When CdZn3Se4 (space group Cm, no. 8) is calculated with HSE, the avg. NN distance at the Cd site (4 neighbors) is 2.616 angstrom.
We ran GGA-PBEsol on Ag2CdSnSe3Te (space group Cm) and found that its avg. NN distance at the Cd site (4 neighbors) is 2.708 angstrom.